We ran DFT (r2SCAN) on Dy$_5$Zn$_3$ [P4/mmm] and found that its elastic shear modulus is 31 GPa and its elastic modulus is 79 GPa. When C$_{18}$MgRh$_{17}$V$_{36}$ [P$\bar{6}$m2] is calculated with DFT (r2SCAN), the bulk modulus K is 250 GPa. When Ag$_4$Se$_5$Sn [P1] is calculated with DFT (r2SCAN), the density ρ is 5.79 g/cm^3, the decomposition energy (negative if stable) is 49 meV atom⁻¹ and the cohesion energy is 2.91 eV/atom. When the LiS$_2$Tb (0001) surface [R$\bar{3}$m] is calculated with band alignment (HSE06, as a correction to r2SCAN+rVV10) (remark: 4f levels left out), the HSE06 limiting barrier height for carriers from GaAs is -0.14 eV, the hybrid-functional (HSE06) hole barrier ΔE$_v$ from GaAs for the most stable surface is -0.14 eV and the HSE06 conduction band offset relative to GaAs for the most stable surface is 1.38 eV.